Calculated properties

Q: What does TPSS give for Al2HfO6Sr (space group No. 123)?
A: The harmonic mean of the directional hole effective masses is 1.770 m0.

Task: estimate the GLLB-SC result for HfS4Sn (space group No. 156).
Answer: harmonic mean of the directional hole effective masses 1.046 m0

Task: estimate the revPBE result for ordered Si0.5Ge0.5 (space group No. 166).
Answer: harmonic mean of the directional hole effective masses 0.166 m0

Q: What does PBE+D4 give for ordered Rb0.5Na0.5LiO (space group No. 31) (+1.2% [001] uniaxial strain)?
A: The harmonic mean of the directional hole effective masses is 1.891 m0.

Q: What does GLLB-SC give for a sheet of Hf3S4Se2 (-1.5% biaxial strain in its plane)?
A: The harmonic mean of the directional hole effective masses is 0.252 m0.

Task: estimate the r²SCAN+D3(BJ) result for ordered In0.75Ga0.25Se (space group No. 156) (-1% [0001] uniaxial strain).
Answer: harmonic mean of the directional hole effective masses 0.191 m0

Q: What does PBEsol give for Ga3AlAs3Sb (space group Cm) (+1.6% uniaxial strain along [001], other dimensions held) (remark: doubtful: the gap is so narrow that the bands may be inverted)?
A: The harmonic mean of the directional hole effective masses is 0.058 m0.

Task: estimate the PBEsol result for Hf2KO6Sc (space group No. 38).
Answer: harmonic mean of the directional hole effective masses 1.793 m0